Calculated properties

r²SCAN run on Al2MoV5 (P-4m2) finished: interband part of Im ε(ω) at a photon energy of 3 eV = 22, interband part of Im ε(ω) at a photon energy of 5 eV = 9.9
r²SCAN+rVV10 run on Rb2SeBr4Cl2 (I4/mmm) finished: main component Vzz of the EFG tensor at Rb = -0.39 ×10²¹ V/m², (Vxx − Vyy)/Vzz at the Rb site = 0.00, Rb quadrupolar coupling constant CQ (absolute value) = 1.26 MHz, frequency of the uppermost Rb NQR line = 0.629 MHz, main component Vzz of the EFG tensor at Se = 7.81 ×10²¹ V/m², (Vxx − Vyy)/Vzz at the Se site = 0.00
r²SCAN run on SnGa2K2 (I4/mmm) finished: V/N = 31.6 A^3/atom
r²SCAN+U run on AgCu3F9 (P21) finished: average QTAIM atomic volume of Ag = 14.3 Å^3, average QTAIM atomic volume of Cu = 8.3 Å^3, average QTAIM atomic volume of F = 12.8 Å^3